According to ωB97X-D3(BJ), gaseous MgCp(SH) (name: (cyclopentadienyl)(sulfanyl)magnesium) has a center–ligand internuclear distance R(Mg–C) of 2.300 angstrom, a R_Mg–S of 2.286 angstrom and a Cg–Mg–S angle (Cg = Cp ring centroid) of 179 deg. According to ωB97X-D3(BJ), gaseous Mg(vinyl)2⁻ (doublet, anion of: divinylmagnesium) has a center–ligand internuclear distance R(Mg–C) of 2.150 angstrom and a C–Mg–C valence angle of 118 deg. At the ωB97X-D3(BJ) level, gaseous MgCp2 (name: bis(cyclopentadienyl)magnesium) shows a center–ligand internuclear distance R(Mg–C) of 2.321 angstrom and an angle at Mg between the Cp ring centers of 180 deg. According to PBE0-D3(BJ), gaseous MgCp(NHMe) has a Mg-L bond length (L bound through C) of 2.310 angstrom, a Mg-L bond length (L bound through N) of 1.892 angstrom, an IAO charge on the central Mg of 1.69 e and a QTAIM atomic charge q(Mg) at the central atom of 1.69 e. At the PBE0-D3(BJ) level, gaseous Mg(nPr)Cl shows a Mg-L bond length (L bound through C) of 2.086 angstrom, a Mg-L bond length (L bound through Cl) of 2.196 angstrom, an IAO charge on the central Mg of 1.45 e and a QTAIM atomic charge q(Mg) at the central atom of 1.59 e. At the PBE0-D3(BJ) level, gaseous Mg(iBu)2 shows a Mg-L bond length (L bound through C) of 2.110 angstrom, an IAO charge on the central Mg of 1.33 e and a QTAIM atomic charge q(Mg) at the central atom of 1.53 e. At the ωB97X-D3(BJ) level, gaseous Mg(vinyl)Cl (name: chloro(vinyl)magnesium) shows a center–ligand internuclear distance R(Mg–C) of 2.053 angstrom, a R_Mg–Cl of 2.186 angstrom and a C–Mg–Cl interatomic angle of 178 deg.